* TiC in Fm3̄m, Os diffusion by exchange with a vacancy, on C's site, paired with a vacancy of C, rich limits set by the pure elements or spontaneous vacancies, ignoring other compounds: r²SCAN (remark: this method missed its lab check; an upper bound; diffusion in real samples may be far faster) Q with thermal equilibrium vacancies (Ti-rich limit) 1.21 eV, Q with thermal equilibrium vacancies (C-rich limit) 2.00 eV
* Al₂O₃(11̄02) (α phase) with a hydroxylated surface of 4.1 terminal and 4.1 bridging OH per square nanometre, etch step *Al + *OH + HF(g) + H2O(g) → *Al-F + H2O(g) + H2O(g) (HF turning OH into H2O, with H2O as the proton's relay), 1.22 nm² cell: r2SCAN+rVV10 (remark: not checked against measurements) ΔE_ads of the co-adsorbed reactant pair (negative if favorable) -2.85 eV, energy of the separated products relative to the separated reactants -0.56 eV, energy of the adsorbed products relative to the separated reactants -4.43 eV, ΔE_des for removal of both gas-phase products 3.87 eV
* InSb in F-43m, in shear on (111) along [1-10], other stresses relaxed: RPBE (remark: the same calculation in r2SCAN missed its lab check) ideal shear strength (first maximum of the true stress) 2.86 GPa
* monoclinic ZrO2 in P21/c, interstitial N, net spin 0 μB at charge +3 and 1 μB at charge +2: DD-r2SCAN (remark: the host also self-traps holes; such values missed their lab check) vertical transition energy for radiative hole capture, initial charge state +2 0.08 eV, vertical valence-band-to-defect transition energy, initial charge +3 2.80 eV
* β-Si3N4(0001) with 6.0 F and 6.0 NH per nm², etch step (*N)SiF3 + HF(g) + NH3(g) → *NH + NH3(g) + SiF4(g) (HF breaking the last Si-N back bond, with NH3 as the proton's relay; once the site has reacted with 2 HF), 1.50 nm² cell: transition-state theory on HSE06-D3(BJ)//r2SCAN+rVV10 (remark: r2SCAN+rVV10 missed its lab check on barriers; this method's largest rise lies between other states) log₁₀ k, k in s⁻¹, for crossing the barrier from an intermediate at 25 °C -4.6, log₁₀ k, k in s⁻¹, for crossing the barrier from an intermediate at 250 °C 2.9, log₁₀ k, k in s⁻¹, for crossing the barrier from an intermediate at 600 °C 7.0
* bare Cu(111), surface Cu atom (bonded to 9 Cu, and to N of the adsorbate; 0.1 Å above the adsorbate-free surface's top heavy atom; one of 2 alike) beside the adsorbed product of the step NH3 → NH2* + H* (NH3 dissociates at a bond to H), coverage 1.14 per nm²: RPBE ΔSCF on r2SCAN+rVV10 geometries (remark: the product may have lower forms) BE(Cu 2p3/2) relative to the Fermi edge with single-line experimental calibration 932.51 eV, Cu 2p3/2 binding energy shift relative to the substrate peak -0.30 eV
* oxygen vacancy in TiN(001)/amorphous Ta₂O₅/TiN(001) capacitor stack with 5.2 nm⁻² of additional oxygen, 6.8 Å from the electrode's outer plane at interface 2, in the amorphous Ta2O5, at a site bonded to 2 Ta, 8.6×10¹³ per cm²: r²SCAN (remark: one site in one model; includes a wider rearrangement of the stack; a lone defect's would differ; not checked against measurements) E_f(EF,electrode) relative to molecular O₂ 3.37 eV, ΔE_scav for this O taking an inner N site of the electrode, with the N displaced towards or into the interface, negative if favorable 3.53 eV, energy to transfer this site's O onto an already vacant N site of the electrode (negative if energetically favourable) -1.35 eV, O transfer energy from this site to the nearer interface (negative = favourable) 0.45 eV
* Ta in Im3̄m, Ta-site Ga at an edge dislocation with b ∥ ⟨100⟩, Burgers vector ⟨100⟩, line along ⟨011⟩, glide plane (011), one defect per 9.3 Å of line: PBEsol dNN(Ga) at the dislocation core 2.65 Å, net charge of Ga at the dislocation core from Löwdin population analysis -0.78 e, distance from the dislocation core center to the most stable site 1.3 Å, Voronoi excess volume of its most favourable core site before segregation -9.6 %
* rutile TiO₂ codoped with 1 In_Ti and 1 Sb_Ti per 16 f.u., lowest arrangement found, stress-free, space group Cm, the ideal rutile cell's axes a ≤ b: PBEsol (remark: not checked against measurements; the rutile cell can't hold a distortion that may lower it) unit cell parameter a 4.623 Å, b lattice parameter 4.623 Å, c-axis length 2.977 Å, cell volume divided by the number of formula units 31.82 Å^3, max. cell-angle deviation from 90° 0.1 °
* 4H-SiC in P6₃mc, point defect Pt_Si, 4H polytype, charge -2, spin 1, on the hexagonal site of Si, about C3v symmetry, nucleus: C with 4 Si at 1.87 to 1.91 Å, 4.8 Å from the atom with the most spin, mean of 3 alike: HSE06 (remark: the ground state is unsure) isotropic ¹³C hyperfine coupling constant 2.34 MHz, ¹³C anisotropic hyperfine parameter b (A∥ = a + 2b) 0.45 MHz, Voronoi atomic spin population ρ 0.007 electrons, p contribution to the site's PAW-sphere spin magnetisation 0.003 electrons
* the reaction (CH3)2NNH2* → CH3N(CH2)NH2* + H* on Ir(111) precovered with 7.8 Cl per nm², 1.03 nm² cell: optB88-vdW//rev-vdW-DF2 (remark: the same calculation in rev-vdW-DF2 missed its lab check on clean surfaces' barriers; the search may have missed a lower arrangement of the layer; any barrier to entering the layer is left out) Ea,app (from the gas-phase reactant) -0.46 eV
* ZnTe, point defect Ge_Zn, in its lowest form at each charge: HSE06 (remark: not checked against measurements) one third of the trace of the isotropic elastic dipole tensor, Tr(P)/3, in the +2 charge state with the Fermi energy at the valence-band edge (positive if the defect expands the lattice) 4.4 eV
* θ-CuAl₂ with Ag substituted on Al sites at the (112)[11̄0] symmetric tilt grain boundary, one solute atom per 0.83 nm²: r²SCAN (remark: not checked against measurements; the fracture surfaces are metastable) ΔW_sep per solute atom (Rice-Wang), solute at the most stable site of either fracture surface, negative for embrittlement -0.18 eV, areal change in separation energy caused by the solute, for the most favorable site on either fracture surface -0.03 J m⁻², surface binding energy of the solute with respect to a substitutional site in bulk CuAl₂, most stable site on either fracture surface, negative for binding -0.74 eV
* hydroxylated (1̄11) surface of monoclinic HfO₂ with 2.3 terminal and 2.3 bridging OH groups per nm², surface O atom (bonded to H and Hf, and to Cr of the adsorbate; accepting an H bond from O; 0.1 Å above the adsorbate-free surface's top heavy atom) beside the adsorbed product of the step Cr(CO)6 → Cr(CO)5* + CO, coverage 0.76 per nm²: HSE06 ΔSCF on r2SCAN+rVV10 geometries (remark: its lab check passed, but had no case like this; the product may have lower forms) O 1s core-level binding energy (CLBE, from the surface's pre-adsorption vacuum level, aligned to one measured peak) 536.43 eV, O 1s binding energy shift relative to the substrate peak 1.24 eV
* zinc-blende Si₀.₅Ge₀.₅, point defect Ag_Si, an ordered alloy, charge 0, spin 1/2, about Cs symmetry, nucleus: Ge with 3 Si at 2.35 to 2.40 Å and 1 Ag at 2.51 Å, 4.02 Å from the atom with the most spin: HSE06 (remark: not the lowest state that a search found; not HSE06's ground state; may be spin-contaminated; sensitive to the k-mesh; rough, as it's sensitive to the k-mesh; the isotropic part lacks core polarization) smallest-magnitude principal value of the ⁷³Ge hyperfine tensor 36.5 MHz, germanium-73 hyperfine tensor eigenvalue with the middle absolute value 36.6 MHz, principal ⁷³Ge HFCC of greatest magnitude 78.3 MHz
* amorphous phase of In-Ga-Zn-O with 1:4:1 cation stoichiometry, O atom (neighbours Ga at 1.84 Å (which has 4 O), Ga at 1.96 Å (5 O), In at 2.11 Å (5 O)), defect-free, quenched sample 3, 1 eV broadening, energy scale calibrated to ZnO's measured peak: r2SCAN with a full core hole (remark: such values missed their lab check; a learned potential made the glass) oxygen K-edge XAS onset (0.25 Mb cross-section threshold) 532.25 eV, normalized first moment of the O K-edge XAS spectrum over 528–548 eV 538.66 eV, energy of the 1st of 3 peaks in the oxygen K-edge X-ray absorption spectrum 533.9 eV, photon energy of O K-edge absorption peak 2 of 3 536.0 eV, position of the 3rd of 3 oxygen K-edge X-ray absorption peaks 538.7 eV
* clean W(110), surface W atom (bonded to 10 W, and to C of the adsorbate; level with the adsorbate-free surface's top heavy atom) beside intact adsorbed C2H4, coverage 0.88 per nm²: r2SCAN on r2SCAN+rVV10 geometries Bader charge on W in the ground state 0.16 e, Bader atomic charge q(W) in the core-hole final state, hole charge counted -0.42 e
* gaseous Ta(NMe2)5, name: pentakis(dimethylamido)tantalum (PDMAT): G0W0@ωB97X-D3(BJ)//ωB97X-D3(BJ) (remark: not checked against measurements) binding energy of occupied level 7, counted from the highest, with levels of like energy grouped 12.1 eV, binding energy of occupied level 8, counted from the highest, with levels of like energy grouped 12.4 eV, binding energy of occupied level 9, counted from the highest, with levels of like energy grouped 12.9 eV, binding energy of occupied level 10, counted from the highest, with levels of like energy grouped 13.2 eV, binding energy of occupied level 11, counted from the highest, with levels of like energy grouped 13.6 eV, binding energy of occupied level 12, counted from the highest, with levels of like energy grouped 14.3 eV
* Si–H bond of the SiGe model cluster Si(GeH₃)₃–H oxidized by aqueous H₂O₂ in the presence of NH₃, 3 further explicit waters, etchant at 1 mol/L, its parts already together, multistep oxidation: ωB97M-V/C-PCM//B3LYP-D4 (remark: this method missed its lab check; probably too high, as this functional overestimates saddles with a long O-O bond) ΔG(TS2) vs. separated reactants (O–H formation, Si–H and O–O scission, H transfer, 25 °C) 125.6 kJ mol⁻¹
* porous organosilicate glass (SiCOH) with a CH3:Si ratio of 2:3 (Si₂₇C₁₈O₄₅H₅₄ model), reaction Si-O + H2S → Si-SH + H-O of one molecule with one Si-O bond, lowest found in a search over such bonds: r2SCAN on r2SCAN+rVV10 geometries (remark: barely checked against measurements; the glass is a bond-switching model; probably about 0.2 eV too low, to judge by coupled cluster on molecules) relative TS energy ΔETS (w.r.t. the gas-phase reactant and guest-free glass) 1.68 eV
* amorphous phase of In-Ga-Zn-O with 3:2:1 cation stoichiometry, O atom (neighbours Zn at 1.96 Å (which has 3 O), In at 2.12 Å (5 O), In at 2.25 Å (5 O), In at 2.26 Å (6 O); 2.36 Å from the defect) at an O vacancy holding one H (charge 0; as H on metal; the missing O was bonded to 1 In, 1 Ga and 2 Zn; nearest metals Zn at 1.9 Å, Ga at 1.9 Å, Zn at 2.4 Å, In at 2.4 Å and Ga at 2.6 Å): LAK on r2SCAN geometries (remark: not checked against measurements; a learned potential made the glass; this form is never the stable one in HSE06) ¹⁷O isotropic hyperfine coupling constant -35.0 MHz, principal ¹⁷O HFCC (smallest in magnitude) -25.1 MHz, intermediate-magnitude principal component of the oxygen-17 hyperfine interaction -25.4 MHz, principal value of A(¹⁷O) with the largest magnitude -54.4 MHz
* an extra Co atom in amorphous Y2O3, charge +1, mean over cells: r²SCAN (remark: a learned potential made the glass) Bader charge on the cobalt (Co) atom at the migration transition state 0.65 e, M_tot at the migration TS 2 μ_B, nearest-neighbor distance of Co at the transition state of migration 1.85 Å, host strain energy at the saddle point of the hop 2.05 eV
* clean Mo(110), C atom (bonded to 3 H and Si; one of 3 alike) of intact adsorbed SiMe3(OH), coverage 0.89 per nm²: PBEsol ΔSCF on r2SCAN+rVV10 geometries (remark: its lab check passed, but had no case like this) BE(C 1s) relative to the Fermi edge with single-line experimental calibration 284.34 eV
* Ru(101̄0) with a terrace Cl coverage of 6.5 nm⁻², etch step *RuOCl + *Cl → RuOCl2(g) (the Ru is an adatom, and takes Cl from the terrace), 0.92 nm² cell: r2SCAN+rVV10 (remark: not checked against measurements; r2SCAN+rVV10's magnetism here may be an artefact; the saddle may be that of another motion) activation energy 0.42 eV, reverse barrier from the adsorbed products 0.04 eV